Computed values

Within rev-vdW-DF2, monoclinic IClF6 (Cm, #8) is found to have a mixing energy relative to IF3 and ClF3 in the Cmc21 structure of 5.077 meV/atom.